ScIr2RhB2 [#65]
functional: r2SCAN+D3(BJ)-ATM
density of states N(E) averaged over approximately EF ± 0.2 eV: 0.363 states/eV per atom

GaAlB2As4 [#38]
functional: GGA-PBEsol
volume: 17.9 Å³/atom

frankdicksonite (barium difluoride), C2/m symmetry prior to optimization
functional: N12-SX
calculated energy gap: 8.86 eV
experimental value: band gap 10.5 eV

RuIrNiAl3 [#156]
functional: r²SCAN
out-of-plane (c-axis) ρλ product: 15.12 10⁻¹⁶ Ω m²

Pb3CdSn2Te6 [#38]
functional: rSCAN
remark: doubtful: it includes the strain energy of another functional's geometry
E_f: -0.39 eV per atom

MgHgTe2 [I-42d]
functional: SCAN
calculated lowest direct band-gap energy E_dir: 1.027 eV

Mg3Ir2Cu [#65]
functional: r2SCAN+rVV10
volume: 14.6 Å³/atom

K2SiH6 [Fm-3m]
functional: AFQMC
cohesive energy: 2.525 eV per atom

CaGa3Al [I4mm]
functional: OFR2
calculated energy gap: 0.00 eV

Tl2VF6 [#225], ε = +1.6% along [111], all other strain components zero
functional: PBEsol+DMFT
largest screened d-shell local moment in the paramagnetic phase: 0.977 μ_B
largest instantaneous d-shell magnetic moment: 1.389 μ_B

KRbSrCd2S4 [#8]
functional: GGA-PBEsol
average electronic part of the relative permittivity: 4.581
directionally averaged long-wavelength refractive index: 2.140

BaMgSi3 [#119]
functional: r²SCAN
density of states N(E) averaged over approximately EF ± 0.2 eV: 0.292 states/eV per atom
unscreened plasma energy averaged over polarisation directions: 4.312 eV
bare in-plane plasma frequency ωp,ab: 4.414 eV
Drude plasma frequency for light polarized along c: 4.101 eV
ρ0λ averaged over transport directions: 20.94 10⁻¹⁶ Ω m²
resistivity–mean free path product in the basal plane: 19.86 10⁻¹⁶ Ω m²

Ti5C2N3 [#187]
functional: PET-OMat-S (machine-learned potential)
B0: 234 GPa

Na2ZnSiS4 [#82]
functional: LDA
calculated energy gap: 3.00 eV

Fr2RhF5 [P4/mmm]
functional: GGA-PBEsol
volume: 22.6 Å³/atom

Ga2PbTe4 [#12]
functional: r²SCAN
wavenumber of the lowest-lying optical phonon at the Brillouin zone centre (negative if imaginary): 27.68 cm⁻¹

BaMnCoP2 [#119]
functional: PET-OMat-S (machine-learned potential)
wavenumber of the lowest-lying optical phonon at the Brillouin zone centre (negative if imaginary): 85.76 cm⁻¹

Zn3CdO2S2 [#5]
functional: GGA-PBEsol
remark: doubtful
εs: 11.2

ordered Sn0.6Si0.3Ge0.1 [#160], external pressure of 4.5 GPa
functional: PBE0
calculated lowest direct band-gap energy E_dir: 0.940 eV

AlInSi2O7 [C2]
functional: AM05
directionally averaged hole effective mass (harmonic mean): 2.279 m₀

Rh3Al5 [#99]
functional: GGA-PBEsol
elastic stiffness coefficient c33: 183.0 GPa
elastic stiffness coefficient c44: 55.38 GPa
Voigt-Reuss-Hill Poisson ratio ν_VRH: 0.281
polycrystalline P-wave velocity: 5.858 km/s
transverse elastic wave velocity in the polycrystal: 3.233 km/s
elastic Debye temperature θD: 438.6 K

ordered Si0.5Ge0.25Sn0.25 [#8], uniaxial [010] strain of -1%
functional: PET-OMAD-S (machine-learned potential)
volume: 24.7 Å³/atom

LaHBrI [#160], external pressure of 1 GPa
functional: r2SCAN+D3(BJ)
wavenumber of the lowest-lying optical phonon at the Brillouin zone centre (negative if imaginary): 84.75 cm⁻¹

K2LiAs [#160]
functional: GGA-PBEsol
remark: without LO-TO splitting
highest phonon wavenumber at q = 0 (without LO–TO splitting): 278 cm⁻¹